SnGeSi6 in Cm, Cm order with 50% unlike pairs / PBE / volume: 23 Å³ per atom